SnSiO4 (I4_1md, No. 109), +0.5% uniaxial strain along [001] / PBE / lattice parameter a 6.453 Å / cell length c 5.974 Å / density 5.629 g cm⁻³ / average nearest-neighbor distance ⟨d_NN⟩ 1.826 Å / d_min(Sn–first shell) 2.035 Å / maximum first-shell bond length around tin 2.073 Å
CdTe (cadmium telluride) (P6_3/mmc, No. 194) / revPBE / bulk modulus 44 GPa; vs measured: CdTe (F-43m): bulk modulus = 42.1 GPa